Calculations on a MnIr3(111) slab (space group Pm-3m, #221) (6.5-Å-thick slab) with HSE06 yield a work function Φ of 5.04 eV.

Calculations on the (100) surface of Pd2In (space group Pnma) (5.6 Å film) with PET-OMAD-S (machine-learned potential) yield a surface energy γ of 1.35 J/m2.

With PBEsol, we obtain for the (11-20) surface of RhPt3 (space group R-3m) (4.1 Å film) a work function Φ of 5.26 eV.

With HSE06, we obtain for a HfZr2MoC4(010) slab (space group C2/m, #12) (4.8-Å-thick slab) a theoretical band-gap energy of 0.00 eV.